Computed values

Mo3Cr2C2N3 (I4mm) was studied in r²SCAN (remark: doubtful), where its magnetization M equals 0.42 μB/atom.